DFT results

formula	symmetry	case	method	remark	dρ_0/dc (c → 0) [μΩ cm per at.%]
nickel silicide Ni3Si	Pm-3m	point defect v_Si	r2SCAN + defect scattering theory	not checked against measurements; may not be converged with the cell's size; it's magnetic in only some functionals	110